DFT results

- S₆Sb₃V (P2₁/m): r2SCAN+rVV10 density 4.20 g/cm^3, signed distance to the hull of all other phases (positive above) 33 meV atom⁻¹, cohesive energy E_c 3.70 eV per atom
- InTi₃N₃ (indium titanium nitride) (P4/mmm): DFT (r2SCAN) density 6.00 g/cm^3, signed distance to the hull of all other phases (positive above) 23 meV atom⁻¹, cohesive energy E_c 6.04 eV per atom, DOS(E_F) 0.41 per eV per atom
- ZrSe₂ (zirconium selenide) (Fd3̄m), NM calculation: r2SCAN+rVV10 density 5.30 g/cm^3, cohesive energy E_c 5.35 eV per atom; vs measured: ZrSe2 (P-3m1): cohesive energy 5.09 eV per atom (heats of formation); ZrSe2 (hexagonal, P-3m1): density 5.48 g/cm³
- Ni₂SnRuO₆ (nickel tin ruthenium oxide) (R3): r2SCAN+U+rVV10 density 6.76 g/cm^3, signed distance to the hull of all other phases (positive above) 88 meV atom⁻¹
- MgMn₄Te₅ (magnesium manganese telluride) (I4/mmm): r2SCAN+rVV10 density 5.19 g/cm^3, signed distance to the hull of all other phases (positive above) 78 meV atom⁻¹, cohesive energy E_c 3.40 eV per atom
- LaAsS (Pnma): r2SCAN+rVV10 density 5.74 g/cm^3, signed distance to the hull of all other phases (positive above) -101 meV atom⁻¹, cohesive energy E_c 5.38 eV per atom, DOS(E_F) 0.00 per eV per atom
- YMgAuO₃ (yttrium magnesium gold oxide) (R3̄m): DFT (r2SCAN) density 6.70 g/cm^3, signed distance to the hull of all other phases (positive above) 83 meV atom⁻¹, cohesive energy E_c 5.54 eV per atom
- PbO₂ (lead oxide) (P3̄m1): vdW-DF-cx density 8.92 g/cm^3, signed distance to the hull of all other phases (positive above) 115 meV atom⁻¹; vs measured: PbO2 (P42/mnm): density 9.4 g/cm³ (298 K)